First-principles data

Q: What does r2SCAN give for the (110) surface of BN (F-43m)?
A: The ionisation energy is 6.08 eV.

Q: What does r2SCAN give for the (01-11) surface plane of hexagonal La2O3 (P-3m1)?
A: The ionisation energy is 5.01 eV.

Task: estimate the r2SCAN result for the (11-20) surface plane of hexagonal BeTe (P6_3mc).
Answer: ionisation energy 5.62 eV

Task: estimate the r2SCAN result for the (110) surface plane of alpha-BeH2.
Answer: ionisation energy 7.68 eV